Formula, Space group, Method, Shear modulus [GPa], Young's modulus [GPa]
Be2NiO4, R-3m, r²SCAN+rVV10, 69, 170
B2 ScRh, -, r²SCAN, 65, 171